{"compound": "La2CaP (11-20)", "space_group": "No. 166", "system": "6.0 Å thin film", "method": "r2SCAN+SOC", "work function [eV]": 2.7}
{"compound": "Zn2Ca2As3", "space_group": "No. 2", "system": "neutral Ca vacancy (V_Ca) (10-fold site), supercell size: 28 atoms, reference: pure elements", "method": "r2SCAN+D3(BJ)-ATM", "formation energy [eV]": 4.3}
{"compound": "Al2Ta2Hf", "space_group": "No. 127", "method": "DFT (PBEsol)", "density of states within about 0.2 eV of the Fermi level [states/eV per atom]": 0.529, "shear modulus (Hill average) [GPa]": 103.2, "Young's modulus (Hill average) [GPa]": 255.0, "elastic constant C11 [GPa]": 299.5, "elastic constant C12 [GPa]": 61.89, "elastic constant C13 [GPa]": 122.5}
{"compound": "MoTa3Si2 (110)", "space_group": "No. 42", "system": "6.5 Å thin film", "method": "r2SCAN meta-GGA", "mean distance to the nearest neighbour [Å]": 2.564, "distance between the film's outermost nuclei [Å]": 4.887, "shortest distance between two atoms [Å]": 2.469}
{"compound": "NbSc2LiO6", "space_group": "No. 146", "system": "substitutional Mo on the Nb site (Mo_Nb), 1 out of 4", "method": "DFT (PBEsol)", "net spin moment of the cell [μB]": 1}
{"compound": "GaFrP", "space_group": "No. 71", "system": "neutral Fr vacancy (V_Fr), supercell size: 30 atoms, reference: pure elements", "method": "r2SCAN meta-GGA", "formation energy [eV]": 1.7}
{"compound": "Sn3HfO8", "space_group": "No. 3", "method": "DFT (PBEsol)", "hole mass (harmonic mean over directions) [m_e]": 2.408, "energy of mixing from SnO2 and HfO2 in the Pbcn structure [meV/atom]": 9.401}
{"compound": "GaAu2CaGe", "space_group": "No. 129", "method": "v2-sregTM", "density of states within about 0.2 eV of the Fermi level [states/eV per atom]": 0.409}